DFT results

When dissociative electron attachment to gas-phase CHClBr yielding CHCl⁻ + Br is calculated with r²SCAN-D4//ωB97X-D3(BJ) (remark: not checked against measurements), the thermochemical threshold at 0 K is 1.85 eV. When the reaction Si-O + H2 → Si-H + H-O of one molecule with one Si-O bond in a-Si2N2O (at one 1.6 Å bond picked as typical, with the attacked Si bonded to 3 O and 1 N, and the leaving O to 2 Si at an angle of 145° to the bond) is calculated with r²SCAN+rVV10 (remark: a learned potential made the glass; the attacked bond doesn't fully break), the calculated band gap Eg at Γ for the transition structure is 3.26 eV and the calculated supercell band gap at Γ in the product state is 3.22 eV. We ran RPBE on rescaled rev-vdW-DF2 geometries on substitutional Si at a lattice site 2.3 Å below the stepped Ru(10-15) surface (remark: the same calculation in rev-vdW-DF2 missed its lab check on pure metals) and found that its E_sub (Si replacing Ru, solid Si and Ru as references) is -0.92 eV and its E_segr from a like site at 3.9 Å depth to this site (negative if exothermic) is -0.47 eV. When an H on metal at interstitial H (charge -1) in amorphous InGaZnO_x (In/Ga/Zn molar ratio 1/1/2) is calculated with LAK on r²SCAN geometries (remark: such values missed their lab check, which had only other elements; a learned potential made the glass; some sites include a lasting rearrangement of the glass; most sites probably have a lower form), the absolute ²H quadrupole coupling constant C_Q, averaged over 21 sites is 0.064 MHz, the unsigned quadrupolar coupling C_Q of the ²H nucleus, lowest value among 21 sites is 0.032 MHz, the max. absolute ²H QCC (C_Q, 21 sites) is 0.112 MHz, the spread (1 s.d.) in the absolute value of the nuclear quadrupole coupling constant C_Q of ²H among 21 sites is 0.022 MHz, the size of the quadrupole coupling C_Q of ²H (mean over the 4 sites where it's bonded to 1 Ga and 1 Zn) is 0.075 MHz and the size of the quadrupole coupling C_Q of ²H (mean over the 8 sites where it's bonded to 1 In and 1 Zn) is 0.063 MHz. We ran LC-ωPBE-D3(BJ)/SMD//B3LYP-D4 on the aqueous cleavage of the Si-H bond of SiH(SiH3)2-H (a cluster model of silicon) by OH⁻ with N(CH3)4⁺ (3 further explicit waters, etchant at 1 mol/L, its parts already together, associative path) (remark: this method missed its lab check; rough, as its top isn't a saddle) and found that its Δ‡G at 25 °C (greatest increase from the reactants or any preceding local minimum) is 71.9 kJ/mol and its decadic logarithm of the Eyring–Polanyi rate per bond in s⁻¹ at 25 °C with the pre-formed etchant complex at 1 mol dm⁻³ is 0.2. We ran DFT (r2SCAN) on rhodium (Rh) (Fm-3m) (under a constant hydrostatic tension of 2 GPa, in tension along [111], other stresses relaxed, stress and strain counted from the hydrostatic state) (remark: run without spin, though a magnetic state lies lower at the highest stress; past the first instability in r2SCAN) and found that its lateral strain normal to both the tensile axis and [1-10] at 10% elongation is -1.6 %, its lateral strain normal to both the tensile axis and [1-10] at 12.5% elongation is -1.9 %, its lateral strain normal to both the tensile axis and [1-10] at 15% elongation is -2.2 %, its lateral strain normal to both the tensile axis and [1-10] at 17.5% elongation is -2.5 %, its lateral strain normal to both the tensile axis and [1-10] at 20% elongation is -2.7 % and its lateral strain normal to both the tensile axis and [1-10] at 22.5% elongation is -3.0 %. When a slab model of the monoclinic Hf0.5Zr0.5O2 (100) surface (P21/c, free-standing, 6 cation layers) (Hf and Zr in alternate planes, at +1.5% biaxial strain, bare) is calculated with one-shot HSE06 on r²SCAN+rVV10 orbitals and geometries (remark: not checked against measurements), the surface formation energy (mean of both faces, relative to the equally strained crystal) is 1.66 J/m^2, the E − E_bulk(monoclinic P21/c, unstrained) is 509.1 meV per cation and the energy of the equally strained parent crystal relative to the unstrained bulk monoclinic (P21/c) phase is 20.0 meV per cation. We ran r²SCAN-D4//ωB97X-D3(BJ) on the gas-phase dissociative ionization e⁻ + TaCl4(StBu) → TaCl4⁺ + StBu + 2 e⁻ (remark: not checked against measurements) and found that its thermochemical threshold at 0 K is 9.81 eV.